- uncovered TiN(100) compared with amorphous SiO2 having an OH density of 4.1 nm⁻², initial uptake of HfCl4 after the inhibitor (dimethylamino)trimethylsilane (100 Pa; a full layer wherever it stays), precursor partial pressure 10 Pa: transition-state theory on r2SCAN+rVV10 (no better than guessing on published processes) (remark: this method missed its lab check on sticking probabilities; first steps on ideal surfaces, not a film's selectivity; one patch of a glass that a learned potential made; the slab has a lower form; this approach missed its lab check on selectivity; uptake on SiO2 may be too high; uptake on TiN(100) may be too high) log₁₀ of the uptake selectivity ratio, TiN(100) over SiO2, at 150 °C 13.7, log₁₀ of the uptake selectivity ratio, TiN(100) over SiO2, at 250 °C 12.0